Calculated properties

Formula; Symmetry; System; Theory; Remark; Result
substitutional Rh on one Si site 0.4 Å below the Si-terminated NbSi2(10-12) surface; -; -; BEEF-vdW on rescaled rev-vdW-DF2 geometries; the same calculation in rev-vdW-DF2 missed its lab check on pure metals; "Rh-for-Si substitution energy vs. solid rhodium and silicon 0.58 eV; segregation energy ΔE_seg referenced to a like site 4.1 Å beneath the surface (negative values favour this site) -0.81 eV"
gas-phase metathesis reaction Rh(C5HF6O2)(CO)2 + AlCl3 ⟶ RhCl(CO)2 + Al(C5HF6O2)Cl2; -; hfac: hexafluoroacetylacetonate; transition-state theory with Eckart tunneling on ωB97M-V//ωB97X-D3(BJ); "not checked against measurements; in ωB97M-V at 300 °C it's limited by collisions, so only an upper bound; overstated, as the saddle lies below the reactants; the pair may be trapped as a complex"; "log10 k at 100 °C (high-pressure limit, k in cm³ molecule⁻¹ s⁻¹) -9.7; log10 k at 200 °C (high-pressure limit, k in cm³ molecule⁻¹ s⁻¹) -9.6; log10 k at 300 °C (high-pressure limit, k in cm³ molecule⁻¹ s⁻¹) -9.6; log10 k at 400 °C (high-pressure limit, k in cm³ molecule⁻¹ s⁻¹) -10.0"
interstitial H near the Al2O3/In-terminated InP(001) interface; -; 4.4 Å into the amorphous Al2O3 from interface 1, the upper cation-terminated (001) face of InP against Al2O3, bonded to 1 O at charge +1, bonded to 2 Al at charge -1; HISS; "one site in one model; its depth differs with its charge; the same calculation in HSE06 missed its lab check"; effective Hubbard correlation energy U of the defect at charge 0 -3.78 eV
O interstitial near the amorphous HfO2/amorphous In2O3 interface; -; z = 3.1 Å into a-HfO2 (z = 0 at interface 1), nearest bonded atoms 3 Hf at q = 0 and 3 Hf at q = -2; r²SCAN; "one site in one model; includes a wider rearrangement of the stack; the defect moves or rebonds away from this site; not converged with the cell's size; its depth differs with its charge; the same calculation in HSE06 missed its lab check"; trap energy E_T − E_V for the 0/-2 transition, with respect to the a-In2O3 valence band 0.72 eV
the aqueous cleavage of the Si-O bond of Si(OH)2-O in the ring Si(OH)2O(SiH2O)3 (a cluster model of SiO2) by H3PO4 with H3O⁺; -; 3 further explicit waters, etchant at 1 mol/L, its parts already together, an alternative to the lowest path found, associative path; PBE0-D3(BJ)/SMD//B3LYP-D4; this method missed its lab check; activation free energy at 25 °C (largest rise from the reactants or any earlier minimum) 73.7 kJ mol⁻¹
AlAs (F-43m) with Te on 1.56% of the As sites (3.4×10²⁰ cm⁻³); -; periodic array of neutral dopants, at the undoped r2SCAN lattice, no spin-orbit coupling; TASK on r2SCAN geometries; not checked against measurements; Fermi energy above the conduction band edge for jellium doping of the pure host to the same electron density 0.233 eV
oxygen interstitial (O_i) in a-In-Ga-Zn-O with In:Ga:Zn = 10:1:1; -; averaged over sites; r2SCAN + transition-state theory; "a learned potential made the glass; not checked against measurements; it may sooner change its charge at most sites; a lower hop is often missed"; "log₁₀(k/s⁻¹) for lowest-barrier transfer of the O–O bond to a new O pair, q = 0, 100 °C -0.6; log₁₀(k/s⁻¹) for lowest-barrier transfer of the O–O bond to a new O pair, q = 0, 250 °C 3.3; log₁₀(k/s⁻¹) for lowest-barrier transfer of the O–O bond to a new O pair, q = 0, 400 °C 5.5"
monoclinic HfO2; -; La-Nb pair (La_{Hf}–Nb_{Hf}), charge -1, spin 1/2, about C1 symmetry, nucleus: Hf with 7 O at 2.05 to 2.23 Å, 3.38 Å from the atom with the most spin; HSE; "hardly checked against measurements for such a metal; the isotropic part lacks core polarization"; "isotropic hyperfine coupling constant of ¹⁷⁷Hf 17.3 MHz; axial part (A∥ − A_iso)/2 of the ¹⁷⁷Hf hyperfine tensor 0.39 MHz"
Ta2AlC; No. 194; vacancy-mediated migration of Hf, begun from Hf on an Al site and an Al vacancy, lowest pair configuration with Hf relocated to an Ta site; PBEsol on r2SCAN geometries; "the same calculation in r2SCAN missed its lab check; diffusion in real samples may be far faster"; Q with thermal equilibrium vacancies (relative to bulk Al) 4.13 eV
amorphous Al3O3N; -; one Kr atom, at one cell's bottleneck, in a ring of 6 Al, 3 N and 3 O atoms, centred 1.59 Å from the nearest atom of the undisturbed glass, closest contact Kr to Al 2.43 Å; r2SCAN+rVV10; "a learned potential made the glass; bonds of the glass change; one of the path's saddles is unconfirmed, so the barrier may be too low; a lower path may be missing"; "jump distance 2.0 Å; maximum host-atom displacement between the endpoints of the migration step 1.7 Å; hopping barrier for that one jump from its shallower minimum, using coarser settings 0.36 eV; single-jump E_a from the more stable side (coarser settings) 1.90 eV"
diffusion of the pair of substitutional Al and a vacancy on Ta sites along the (11-21) twin boundary in WC-type TaN; -; -; RPBE; not checked against measurements; "migration barrier along [1-100] 2.84 eV; migration barrier along [11-2-6] 2.84 eV"
beta-Ga2O3; No. 12; Li-Sn pair (Li_{Ga}–Sn_{Ga}), charge 0, spin 1/2, on the Ga site with 6 O at a mean 2.00 Å and the Ga site with 6 O at a mean 2.00 Å, about C1 symmetry, nucleus: O with 2 Ga at 1.80 Å and 1 Li at 1.97 Å, 2.91 Å from the atom with the most spin; r2SCAN on HSE06 geometries; -; "nuclear quadrupole coupling constant of ¹⁷O 4.96 MHz; net spin within the atom's Voronoi cell 0.076 electrons"